We ran revPBE on monoclinic ZrTi₃SO₇ (Cm) (remark: doubtful: it includes the strain energy of another functional's geometry) and found that its energy of mixing from ZrTi3O8 and ZrTi3S8 in the Cm structure is 92.07 meV/atom.

When the (1 1 0) facet of silicon (7.7 Å film, hydrogen-capped) is calculated with DFT (LDA), the electron affinity is 3.77 eV.

We ran DFT (PBEsol) on Cs substituting for Rb in RbCd4As3 (R-3m) (1 in 4) and found that its lattice constant a is 4.475 Å, its lattice constant c is 37.01 Å, its mean distance from the doped site to its 12 nearest neighbours is 3.753 Å and its change in volume per atom is 0.941 %.

We ran revPBE on hexagonal Mn₃Pt (P6₃/mmc) (remark: doubtful) and found that its density of states within about 0.2 eV of the Fermi level is 0.540 states/eV per atom.

When orthorhombic SnPbZrTiO₆ (Pmm2) is calculated with DFT (PBE) (remark: doubtful: the cell and its end members may not have kept one structure), the energy of mixing from Pb2ZrTiO6 and Sn2ZrTiO6 in the P4mm structure is -1.241 meV/atom.

We ran hybrid DFT (HSE06) on Na on the K site in tetragonal KLaHf₂O₆ (I4̄2m) (1 in 4) and found that its calculated widest gap near the Fermi level is 5.666 eV and its calculated gap between filled and empty levels is 5.666 eV.

We ran DFT (PBE) on the (0 0 1) facet of HfGa2-type TiAl₂ (6.0 Å film) (remark: doubtful: it includes the strain energy of another functional's geometry) and found that its surface energy is 1.69 J/m².

We ran MACE-MPA-0 (machine-learned potential) on tetragonal ordered LiAl₀.₅In₀.₅Te₂ (I4̄) and found that its energy of formation is -0.70 eV per atom.